First-principles data

| Crystal | Space group | Case | Method | Remark | Isotropic hyperfine parameter a(⁶⁹Ga) [MHz] | ⁶⁹Ga anisotropic hyperfine parameter b (A∥ = a + 2b) [MHz] |
|---|---|---|---|---|---|---|
| monoclinic Ga2O3 | - | Hf_{Ga}–Mg_{Ga} center, charge +1, spin 1/2, on the Ga site with 6 O at a mean 2.00 Å and the Ga site with 6 O at a mean 2.00 Å, about C1 symmetry, nucleus: Ga with 4 O at 1.81 to 1.92 Å, 1.92 Å from the atom with the most spin | PBEsol on HSE06 geometries | the isotropic part lacks core polarization | -56.8 | 1.79 |
| zinc-blende GaAs | F-43m, no. 216 | Ga_{As}–S_{As} center, charge 0, spin 1/2, about C1 symmetry, nucleus: Ga with 4 Ga at 2.37 to 2.52 Å, part of the defect and with the most spin | PBEsol on HSE06 geometries | sensitive to the k-mesh; the isotropic part lacks core polarization | -11.1 | 60.5 |
| wurtzite GaN | P63mc | Cd on Ga's site next to Sc on Ga's site, charge 0, spin 1/2, about Cs symmetry, nucleus: Ga with 4 N at 1.94 to 1.95 Å, 4.37 Å from the atom with the most spin, mean of 2 alike | DFT-HSE06 | the isotropic part lacks core polarization | -11.0 | 0.79 |
| zinc-blende GaP | F-43m | Mg on Ga's site next to interstitial H, charge -1, spin 1/2, about Cs symmetry, nucleus: Ga with 4 P at 2.32 to 2.37 Å, 7.76 Å from the atom with the most spin | PBEsol on HSE06 geometries | this charge is never the stable one; the isotropic part lacks core polarization | 147 | 3.55 |
| MgO | Fm-3m | Ga on Mg's site next to N on O's site, charge -1, spin 1/2, about C4v symmetry, nucleus: Ga with 1 N at 1.90 Å and 4 O at 2.22 Å, part of the defect and with the most spin | PBEsol on HSE06 geometries | this charge is never the stable one; the isotropic part lacks core polarization | 4801 | 38.1 |
| rutile GeO2 | - | Ga_{Ge}–Si_{Ge} center, charge 0, spin 1/2, about Cs symmetry, nucleus: Ga with 6 O at 1.89 to 2.08 Å, part of the defect, 2.08 Å from the atom with the most spin | DFT-HSE06 | the isotropic part lacks core polarization | -30.4 | -0.59 |
| HfZrO4 | Pc, no. 7 | Ga_{Hf}–V_{O} center, polar orthorhombic phase, Hf and Zr in alternate (001) planes, charge 0, spin 1/2, on the O site with 2 Hf and 1 Zr at a mean 2.11 Å, about C1 symmetry, nucleus: Ga with 5 O at 1.99 to 2.27 Å, part of the defect and with the most spin | DFT-HSE06 | this charge is never the stable one; the isotropic part lacks core polarization | 3329 | 48.1 |